[r²SCAN+SOC] CuInSn(101) surface (space group P42/mmc), 14.6 Å thick (remark: doubtful): density of states within about 0.2 eV of the Fermi level = 0.356 states/eV per atom
[SCAN+rVV10] AgAu4Pd4, (100) thin film, film thickness ~8 Å, plane indexed on the ordered lattice: density of states within about 0.2 eV of the Fermi level = 0.847 states/eV per atom
[HSE06] NbRh, (101) thin film, around 11 angstroms thick, outermost niobium swapped out for tantalum: density of states within about 0.2 eV of the Fermi level = 0.467 states/eV per atom
[optB88-vdW] Ge2MoW (space group P-6m2): density of states within about 0.2 eV of the Fermi level = 0.341 states/eV per atom, mean Fermi velocity = 4.325 10⁵ m/s
[HISS] NSc2Zn(001) surface (space group Cmcm), 8.8 Å thick: density of states within about 0.2 eV of the Fermi level = 0.528 states/eV per atom
[HSE06] Al4CoRh5(110) surface (space group P4/mmm), 8.3 Å thick: density of states within about 0.2 eV of the Fermi level = 0.308 states/eV per atom, spin polarisation near the Fermi level = 2.53 %, largest spin moment on one atom = 2.469 μB
[HSE06] Cr2Pt8V(001) surface (space group Immm), 5.8 Å thick: density of states within about 0.2 eV of the Fermi level = 0.383 states/eV per atom, spin polarisation near the Fermi level = 24.21 %, largest spin moment on one atom = 3.614 μB
[HISS] Ge2Hf2Ti(101) surface (space group P4/mbm), 9.8 Å thick: density of states within about 0.2 eV of the Fermi level = 0.551 states/eV per atom